First-principles data

According to DFT (r2SCAN), Ca₃MgO₄ in No. 65 has a ratio of bulk modulus to shear modulus of 1.49, a longitudinal sound velocity v_L of 8.33 km/s, a shear-wave speed c_s of 4.96 km/s, a Debye velocity of 5.49 km/s, a θ_D of 700 K and a lower limit of lattice thermal conductivity of 1.9 W/(m K).

According to DFT (r2SCAN), Sc₂RuAl₃ in No. 194 has an average QTAIM atomic volume of Sc of 12.0 Å^3, an average QTAIM atomic volume of Ru of 34.4 Å^3 and an average QTAIM atomic volume of Al of 14.8 Å^3.